{"formula": "ScCuSrBaO3Te", "sg": "P4/nmm", "xc": "HSE06+D3", "net magnetization [μB/atom]": 0.0}
{"formula": "Mg2SeS", "sg": "Pmmn", "xc": "r2SCAN", "net magnetization [μB/atom]": 0.0}
{"formula": "Zr4Ti2In2C3Bi2", "sg": "P-3m1", "xc": "r2SCAN", "net magnetization [μB/atom]": 0.0}
{"formula": "MoLi4O5", "sg": "C2/c", "xc": "r2SCAN+U", "net magnetization [μB/atom]": 0.0}
{"formula": "Te", "sg": "R-3m", "xc": "r2SCAN+rVV10", "net magnetization [μB/atom]": 0.0}
{"formula": "Hg2CuCsSi2Te6", "sg": "P-1", "xc": "r2SCAN+rVV10", "net magnetization [μB/atom]": 0.0}
{"formula": "Al4SiC4", "sg": "I-42m", "xc": "r2SCAN", "net magnetization [μB/atom]": 0.0}
{"formula": "B-Gd2O3", "xc": "r2SCAN", "net magnetization [μB/atom]": 0.0}
{"formula": "UN", "sg": "R-3m", "xc": "r2SCAN+rVV10", "net magnetization [μB/atom]": 0.0}
{"formula": "Rh6Fe7", "sg": "R-3", "xc": "r2SCAN", "remark": "the magnetic order is undecided", "net magnetization [μB/atom]": 2.2}
{"formula": "GaHf2Ge", "sg": "Pmma", "xc": "r2SCAN", "net magnetization [μB/atom]": 0.0}
{"formula": "AlBeMg14", "sg": "P4/mmm", "xc": "r2SCAN", "net magnetization [μB/atom]": 0.0}
{"formula": "CaMg9Si10As20", "sg": "C2", "xc": "r2SCAN", "net magnetization [μB/atom]": 0.0}
{"formula": "NiSr2F6", "sg": "Pbca", "xc": "r2SCAN+U+rVV10", "net magnetization [μB/atom]": 0.0}
{"formula": "Cu4KS3", "sg": "P4/mmm", "xc": "r2SCAN", "net magnetization [μB/atom]": 0.0}
{"formula": "Ni8Y3Ge8", "sg": "C2/m", "xc": "r2SCAN", "net magnetization [μB/atom]": 0.0}
{"formula": "inverse perovskite PbBa3N", "xc": "r2SCAN", "remark": "the magnetic order is undecided", "net magnetization [μB/atom]": 0.1}
{"formula": "Nb12HfSe25", "sg": "Pm", "xc": "r2SCAN+rVV10", "remark": "the magnetic order is undecided", "net magnetization [μB/atom]": 0.2}
{"formula": "BiEu2O", "sg": "I4/mcm", "xc": "r2SCAN+rVV10", "net magnetization [μB/atom]": 3.5}
{"formula": "Zn3Ta2O8", "sg": "C2/c", "xc": "r2SCAN", "net magnetization [μB/atom]": 0.0}
{"formula": "Hf3TiGe7TcF32", "sg": "P1", "xc": "r2SCAN+rVV10", "remark": "the magnetic order is undecided", "net magnetization [μB/atom]": 0.1}
{"formula": "Pt3IrRh2OsNi2Co", "sg": "P4mm", "xc": "r2SCAN", "remark": "the magnetic order is undecided", "net magnetization [μB/atom]": 0.3}
{"formula": "Pt9UEr2", "sg": "P4/mmm", "xc": "r2SCAN", "remark": "4f moments left out; the magnetic order is undecided", "net magnetization [μB/atom]": 0.0}
{"formula": "Sn8Ga11Mg8As27", "sg": "I-4m2", "xc": "r2SCAN+rVV10", "net magnetization [μB/atom]": 0.0}